Computed values

| crystal | symmetry | system | functional | remark | result |
|---|---|---|---|---|---|
| quartz (SiO2) | P3221 | selenium dopant on an oxygen site (Se_O) | DFT (r2SCAN) | - | Bader charge on Se for defect charge state q = +2 -0.16 e; Bader charge on Se for defect charge state q = +1 -0.69 e; Bader charge on Se for defect charge state q = 0 -1.35 e; Bader charge on Se for defect charge state q = -2 -1.35 e |
| beta-MoSi2 | P6222 | Se on Si's site | DFT (r2SCAN) | may be far off, from a poor partition | Bader charge on Se for defect charge state q = +2 -0.67 e; Bader charge on Se for defect charge state q = +1 -0.62 e; Bader charge on Se for defect charge state q = 0 -0.57 e |